DFT results

LiAc2FeO6 (Fm-3m) by DFT-HSE06 (remark: not the ground state) → calculated maximum gap around the Fermi energy 2.389 eV, calculated occupied-unoccupied gap 2.389 eV, largest single-site spin moment (m_max) 2.751 μ_B
Zr3CuAl3Si2 (P31m), neutral point defect Si_Al, 54-atom supercell, referenced to the pure elements by MACE-MPA-0 (machine-learned potential) → energy of formation 0.48 eV
RuRhNiAl3 (P4mm), point defect Ga_Al (next to 6 Al, 4 Ni and 4 Ru), 1/12 substitution by DFT (LDA) (remark: doubtful: it includes the strain energy of another functional's geometry) → ΔE_sub 0.59 eV
Ca6SnO8 (Fm-3m), point defect Ga_Sn, 1/4 substitution by RS-DDH → calculated maximum gap around the Fermi energy 3.878 eV, total spin moment ms of the cell 1 μ_B, largest single-site spin moment (m_max) 0.141 μ_B